First-principles data

formula  symmetry  theory  remark  result
InAlO3 (indium aluminum oxide)  R32, rhombohedral  PBE  -  ρ 5.777 g/cc; mean nearest-neighbour distance 1.991 Å; unit-cell parameter a 5.240 Å; lattice parameter c 13.76 Å; average distance from the Al site to its 6 nearest neighbors 1.972 Å
InGa2AlSb4 (indium gallium aluminum antimonide)  R3m, rhombohedral  r2SCAN+rVV10  doubtful: the gap is so narrow that the bands may be inverted  mh* (harmonic average over directions) 0.062 m₀